DFT results

Q: What does BEEF-vdW give for the (100) face of Ti2Bi (I4/mmm) (film thickness 8.1 Å)?
A: The density of states within about 0.2 eV of the Fermi level is 1.609 states/eV per atom.